DFT results

Task: estimate the DFT (PBEsol) result for monoclinic ordered SnSi₂.₅Ge₀.₅C in Cm (remark: doubtful: the cell and its end members may not have kept one structure).
Answer: alloy formation enthalpy from the Cm parent compounds SnSi₃C and SnGe₃C -35.55 meV atom⁻¹